Calculated properties

The (001) surface of Ca2MgIr2 (space group Immm) was studied in DFT-r2SCAN, where its WF equals 2.01 eV.